DFT results

Crystal; Functional; Migration barrier [eV]
Si(001)/SiO2 interface model A with C migrating along the 118° Si3+–O–Si4+ linkage across site 1; r2SCAN (CP2K, on a learned potential's structure, basis: DZVP); 0.32
O hopping along Si⁰-Si²⁺-O at a Si(111)/SiO2 interface, model D (entry 21: Si-Si 2.40 Å, Si-O-Si 129°) at -1.5% strain; r2SCAN (VASP, on a learned potential's structure); 6.31
Si hopping along Si⁰-Ge(for Si¹⁺)-O at a Si(110)/SiO2 interface, model B (entry 28: Si-Si 2.34 Å, Si-O-Si 133°); HSE06 (VASP, on relaxed structures, arrangements: 3, test path: True); 0.88
C hop NH (O site) → Si⁴⁺ → NH (O site) at SiO2/Si(001) (model A, around site 4, Si-O-Si = 126° and 162°, ε = -3.0%); HSE06 (CP2K, on relaxed structures); 2.90
Ge hop at Si(110)/SiO2 (interface model A, path Si¹⁺-O-Si⁴⁺, across #8, Si-O-Si = 135°, strain ε = -0.1%); HSE06; 1.32
Si hopping along Si¹⁺-O-Si⁴⁺ at a Si(110)/SiO2 interface, model A (across 28: Si-O-Si 150°); HSE06 (CP2K, on relaxed structures); 2.41
S migrating along the Si³⁺–O–Si³⁺ bridge at the Si(110)/SiO2 interface (model B, site 25, ∠Si–O–Si = 138°); HSE06; 0.24
one Pb atom moving from O to O past Ge (in place of Si⁴⁺) at the interface between (001) silicon and SiO2 (model A, Si-O-Si angles of 134° and 125° around site 8); HSE06 (VASP, on relaxed structures, arrangements: 3, force limit: 0.02); 0.22
Se hopping along Si⁴⁺-O-Si⁴⁺ in amorphous SiO2, model B (across 16: Si-O-Si 130°) at -2.1% strain; PET-MAD (a learned potential); 0.97
sulfur jump along Si(IV)-N-Si(IV) in -2.1%-strained amorphous SiO2 (model B, across bridge 1, a 114° Si-O-Si bridge with O replaced by N); HSE06 (VASP, on a learned potential's structure); 0.59
Ga hopping along Si⁰-Si³⁺-O at a Si(110)/SiO2 interface, model A (entry 34: Si-Si 2.42 Å, Si-O-Si 143°); HSE06 (CP2K, on relaxed structures, force limit: 0.08, mesh: 1, spin orbit: False); 1.77
Sb hopping along Si²⁺-O-Si⁴⁺ at a Si(111)/SiO2 interface, model A (across 5: Si-O-Si 130°) at -1.2% strain; HSE06 (VASP, on relaxed structures, arrangements: 3, fock grid: Normal, mesh: 3); 0.46
Si(001)/SiO2 interfacial H hop (path Si⁰-Si³⁺-O, model B, entry #54, r(Si-Si) = 2.34 Å, θ(Si-O-Si) = 153°); PET-MAD (a learned potential); 1.20
H hopping along P(for O)-Si⁴⁺-O in amorphous SiO2, model E (around 31: Si-O-Si 120° and 120°); r2SCAN (VASP, relaxed, cutoff ev: 600, force limit: 0.015); 2.49
phosphorus migrating along the Se-Si(I)-O linkage with selenium replacing Si(0) at the interface between Si(110) and SiO2 at a strain of -1.2% (model A, entry 27, Si-Si bond of 2.33 Å and Si-O-Si angle of 143°); HSE06; 1.71
B hop via Si2+–O–Si4+ (Si(001)/SiO2 interface, model B, crossing 21, θ(Si–O–Si) = 150°); r2SCAN (VASP, on a learned potential's structure, mesh: 2); 0.31